gaseous Co(EtCp)(OH)⁺, singlet, cation of: (ethylcyclopentadienyl)(hydroxo)cobalt by PBE0-D3(BJ)//ωB97X-D3(BJ) (remark: the triplet is spin-contaminated, so the true gap may differ much; a ground state's spin is unsure) → electronic energy of the triplet relative to the singlet 0.10 eV